Crystal & Space group & Case & Functional & Remark & Calculated band gap [eV] & experimental value \\
\hline
BaGeP2O8 & C2/m & in the BaMoP2O8 lattice & HSEsol & - & 5.5 & - \\
SrIn2As2 & P63/mmc & ε_[11-20] = -1.2%, uniaxial & GGA-PBEsol & - & 0.0 & - \\
SnSi2Ge3 & P3m1 & ε_[0001] = +1%, uniaxial & B3LYP & - & 1.1 & - \\
portlandite CaH2O2 & - & ε_biax = +1.5% in the (0001) plane & HSE06 & - & 5.8 & - \\
orthorhombic GeS & - & ε_[001] = +2%, uniaxial & GW (G0W0 from PBE) & - & 1.5 & unstrained GeS (Pnma): band gap 1.6 eV \\
VTa2NbN4 & P3m1 & at 6 GPa & GGA-PBE & - & 0.0 & - \\
HfS2 & P42/nmc & - & LDA & - & 0.4 & HfS2 (P-3m1): band gap 2.0 eV (indirect) \\
KLaTi2O6 & Pmm2 & - & PBE0 & - & 4.1 & - \\
CuAgCr2Ti2S8 & Imm2 & - & r2SCAN+rVV10 & - & 0.0 & - \\
LiSbS2 & I41/amd & - & GGA-PBEsol & - & 0.0 & - \\
GaAl2PAs2 & P3m1 & -1% biaxial strain in the (0001) plane & PBE0@PBE & - & 2.5 & - \\
HfC & P63mc & - & r²SCAN & - & 1.1 & - \\
HfTiZr2O8 & I-42m & +0.75% biaxial strain in the (001) plane & WC & - & 3.4 & - \\
As2S2Te & I41md & in the Ga2S2Te lattice & vdW-DF2 & - & 0.0 & - \\
HfZr4S5Se5 & P3m1 & - & GGA-PBE & - & 0.2 & - \\
SrPbZr2O6 & Pmm2 & ε_[010] = -3.6%, uniaxial & HSE06@PBE & doubtful: the k-points may have missed a band edge, or a crossing of bands & 5.0 & - \\
příbramite (CuSbSe2) & Pnma & - & HSE06+D3(BJ) & - & 1.3 & band gap 1.09 eV \\
ReMoS6 & P4/mmm & under an applied pressure of 4 GPa & WC & - & 0.0 & - \\
SnHfSiO6 & P2 & - & HSE06@PBE & - & 5.4 & - \\
InAlPAs & Pmm2 & - & GW (G0W0 from LDA) & - & 1.3 & - \\
Ga2S3 & Imm2 & - & GW (G0W0 from PBE) & - & 2.9 & Ga2S3 (Cc): band gap 3.2 eV \\
CaMgMn2Bi4 & Pmm2 & at 2 GPa & GGA-PBEsol & - & 0.0 & - \\
Hf2Ti3VN6 & Cm & ε_[001] = +1%, uniaxial & GGA-PBEsol & - & 0.0 & - \\
MgGe2ZrO5 & P3m1 & ε_biax = +1.5% in the (0001) plane & HSE06@PBE & - & 2.3 & - \\